- Hf2Pt2ZnHg [C2/m], +1.6% equibiaxial strain in (001): r2SCAN min. optical phonon freq. at Γ (imag. as negative) 48.43 cm-1
- In3GaSb4 [I-42m]: PET-OMat-S (machine-learned potential) min. optical phonon freq. at Γ (imag. as negative) 36.76 cm-1, mean phonon thermal conductivity κph at a temperature of 300 K 8.279 W/(m·K), lattice thermal conductivity perpendicular to the c axis at 300 K 8.486 W/(m·K), phonon thermal conductivity along the c-axis at 300 K 7.864 W/(m·K), mean phonon thermal conductivity κph at 300 K, excluding phonon-isotope scattering 8.314 W/(m·K)